Calculated properties

| crystal | space group | system | functional | remark | result | experiment |
|---|---|---|---|---|---|---|
| hcp Mg | P63/mmc | neutral Mg vacancy, 36-atom cell, from the pure elements | PET-OMat-S (machine-learned potential) | - | formation energy E$_{f}$ 0.85 eV | Mg (hcp, P63/mmc): vacancy formation energy = 0.89 eV (one of two values listed) |
| Cu$_{2}$ZnSiS$_{4}$ | Pmn2$_{1}$ | point defect W$_\text{Si}$, 1 out of 4 | r²SCAN | - | substitution energy 2.02 eV | - |
| SbAsSe | C2/m | - | DFT-LDA | - | calculated band gap 0.00 eV | - |
| Co$_{4}$Pt$_{5}$Zn | P4/mmm | point defect Fe$_\text{Pt}$ (site 1 of 3), doped with 5% iron | GGA-PBEsol | doubtful: differences from other cells or methods may come from unequal k-meshes, smearings or other settings | net magnetic moment of the simulation cell (spin only) 38.49 Bohr magnetons | - |
| (100) RaPo$_{3}$ surface | P4/mbm | 4.1 Å thick | BEEF-vdW | - | calculated band gap 0.36 eV | - |
| wurtzite-derived Zn$_{3}$WN$_{4}$ | - | point defect Cd$_\text{Zn}$ (site 2 of 2), 1 out of 12 | GGA-PBEsol | - | substitution energy 1.02 eV | - |
| IrAl$_{5}$ | I4/mcm | neutral point defect Ir$_\text{i}$, cell size N$_{atoms}$ = 48 | optB88-vdW | - | density of states N(E) averaged over approximately E$_{F}$ ± 0.4 eV 0.286 states/eV per atom | - |
| (010) Y$_{2}$LuScO$_{6}$ surface | P2$_{1}$/c | 10.9 Å thick | r²SCAN | - | E$_{surf}$ 1.51 J/m² | - |
| Ti$_{2}$TaMo$_{6}$ | C2/m | - | rMS-RPBEl | - | calculated band gap 0.00 eV | - |
| RuAl2 | Fddd | (001) surface, 8.8 Å film | rSCAN | - | electron work function 4.60 eV | - |
| Sc2Ir3Rh3B4 | P2/m | Pt substituting for Ir (site 1 of 2), 1 in 6 | HISS | - | density of states N(E) averaged over approximately E$_{F}$ ± 0.4 eV 0.197 states/eV per atom | - |
| (110) Hf$_{4}$TiN$_{5}$ surface | I4/m | 14.9 Å thick | GGA-PBEsol | - | E$_{surf}$ 2.52 J/m² | - |